First-principles data

amorphous WO3 with 4.1 OH per nm² (a model of tungsten's native oxide) versus amorphous SiO2 with 4.1 OH per nm², initial uptake of MoCl5 after the inhibitor butylphosphonic acid (100 Pa; a full layer wherever it stays), precursor at 10 Pa by transition-state theory on rev-vdW-DF2//r²SCAN+rVV10 (no better than guessing on published processes) (remark: this method missed its lab check on sticking probabilities; first steps on ideal surfaces, not a film's selectivity; one patch of a glass that a learned potential made; the limits are for a further step that takes 1 s or no time; the slab has a lower form; this approach missed its lab check on selectivity; uptake on SiO2 is rough; uptake on oxidised W is rough) -> lower limit of log10 of the uptake rate on oxidized W over that on SiO2 at 250 °C -0.5, lower limit of log10 of the uptake rate on oxidized W over that on SiO2 at 400 °C 0.2, lower limit of log10 of the uptake rate on oxidized W over that on SiO2 at 550 °C 0.7, upper limit of lg(R_W,ox/R_SiO2) at T = 250 °C 4.2, upper limit of lg(R_W,ox/R_SiO2) at T = 400 °C 3.4, upper limit of lg(R_W,ox/R_SiO2) at T = 550 °C 2.8